First-principles data

Na4(O2)3 in Cc, (21-31) surface; DFT-r2SCAN; γ_surf 0.36 J/m²
(310) zircon-type scandium arsenate surface in I41/amd; DFT-r2SCAN; γ_surf 0.86 J/m²
C6H8N4S in C2/c, (110) surface; r²SCAN+rVV10; γ_surf 0.15 J/m²
(021) orthorhombic NiPt3O6 surface in Cmmm; r²SCAN+U+rVV10; γ_surf 1.65 J/m²
(101) orthorhombic LiMgSbO4 surface in Imma; DFT-r2SCAN; γ_surf 1.11 J/m²
In7TaSe20 in P1, (1-10) surface; r²SCAN+rVV10; γ_surf 0.13 J/m²
Gd2Pt in Pnma, (112) surface; DFT-r2SCAN; γ_surf 1.05 J/m²
(110) cubic ZrTiCo4 surface in F-43m; DFT-r2SCAN; γ_surf 2.50 J/m²
(111) orthorhombic Th2PdSi3 surface in Fmmm; r²SCAN+rVV10; γ_surf 1.46 J/m²
(010) monoclinic CsLiZn3O4 surface in Cm; DFT-r2SCAN; γ_surf 0.83 J/m²
(101) orthorhombic PdSnSe2 surface in Pmn21; r²SCAN+rVV10; γ_surf 0.55 J/m²
BaTa2O6 in Pmma, (001) surface; DFT-r2SCAN; γ_surf 1.02 J/m²